Compound	Symmetry	System	Method	Remark	Result
SrMg<sub>3</sub>TiN<sub>4</sub> (strontium magnesium titanium nitride)	I4<sub>1</sub>/a, No. 88	point defect Nb<sub>Ti</sub>	r2SCAN with HSE06 band edges	-	number of unpaired spins in charge state -1 0.00
Li<sub>2</sub>AgIrF<sub>8</sub> (lithium silver iridium fluoride)	Cmmm, No. 65	-	r2SCAN	-	calculated E<sub>g</sub> (with SOC) 0.48 eV
Ir<sub>2</sub>O<sub>2</sub>F<sub>3</sub>	C2/c, No. 15	-	HSE06	-	calculated E<sub>g</sub> 0.17 eV
AlBaSi<sub>5</sub>O<sub>2</sub>N<sub>7</sub>	P1, No. 1	-	r2SCAN	-	h⁺ polaron eff. mass 7.6 m₀
Bi2Te2Se on MgPSe3	-	-	HSE06 with a spin-orbit shift	-	calculated E<sub>g</sub>(MgPSe<sub>3</sub>) 3.039 eV; calculated E<sub>g</sub>(Bi<sub>2</sub>Te<sub>2</sub>Se) 0.506 eV
monoclinic titanium(II) oxide	-	-	r2SCAN+U	-	mean Ti Bader volume 10.3 Å3; mean O Bader volume 12.0 Å3
AlGaPt<sub>2</sub>Fe<sub>2</sub>Ti<sub>2</sub>	P-4m2, No. 115	-	r2SCAN	-	V<sub>zz</sub>(Pt) -3.20 ×10²¹ V/m²; η<sub>Q</sub>(Pt) 0.91
Ca2CrVO6	P21/c	-	r2SCAN + spin-orbit coupling	-	MCA constant 0.0011 MJ/m³; MAE 0.0007 meV per magnetic atom
Sc<sub>2</sub>CrC<sub>3</sub> (scandium chromium carbide)	Pbam, No. 55	-	r2SCAN	-	magnon stiffness 285 meV Å²; magnetic exchange stiffness (A<sub>ex</sub>) 1.9 pJ/m
moganite-type AlPO4	P2/c	at 300 K	r2SCAN	-	median heat-carrier speed in the least thermally conductive direction 2.0 km/s; median τ of heat-carrying phonons along the direction of lowest κ 14 ps
SrP<sub>8</sub>N<sub>14</sub>	Cmcm, No. 63	free holes	r2SCAN + spin-orbit coupling	-	Seebeck coefficient (1e+18 cm⁻³ doping, 900 K) 740 μV/K; Seebeck coefficient (1e+19 cm⁻³ doping, 900 K) 542 μV/K; Seebeck coefficient (1e+20 cm⁻³ doping, 900 K) 344 μV/K; Seebeck coefficient (1e+21 cm⁻³ doping, 900 K) 150 μV/K
Ti-Pd compound Ti<sub>2</sub>Pd<sub>3</sub>	Cmcm, No. 63	point defect Va<sub>Ti</sub><sup>0</sup>, Ti-rich	r2SCAN	ends as Pd on Ti's site beside a vacancy of Pd	defect formation enthalpy ΔH<sub>f</sub> 2.00 eV
Yb<sub>2</sub>CuOsO<sub>6</sub> (ytterbium copper osmium oxide)	C2/m, No. 12	-	r2SCAN+U	-	V<sub>zz</sub>(Os) -13.1 ×10²¹ V/m²; η<sub>Q</sub>(Os) 0.44
La-Mg-Au-Zn compound LaMg<sub>2</sub>Au<sub>4</sub>Zn	R-3m, No. 166	-	r2SCAN	-	V<sub>zz</sub>(La) -0.48 ×10²¹ V/m²; La quadrupolar coupling magnitude 2.41 MHz
CsBe<sub>2</sub>MoF<sub>8</sub> (cesium beryllium molybdenum fluoride)	R-3, No. 148	-	r2SCAN + spin-orbit coupling	-	MCA constant -0.19 MJ/m³; MAE -0.22 meV per magnetic atom
Hf-Co-In-Sn compound Hf<sub>4</sub>Co<sub>2</sub>In<sub>4</sub>Sn	P2/m, No. 10	-	r2SCAN	-	Néel temperature 129 K; paramagnetic Curie–Weiss temperature 71 K